{"compound": "Cs2HgTe2", "space_group": "I4/mmm", "method": "PBEsol+D3(BJ)", "atomic volume [Å³ per atom]": 50}